Simulation summary

In4Al2PSb5 in P3m1, #156 was studied in mBEEF, where its volume equals 31 Å3/atom.
LiBa2SbO in P4/mmm was studied in DFT-PBEsol, where its volume equals 26 Å3/atom.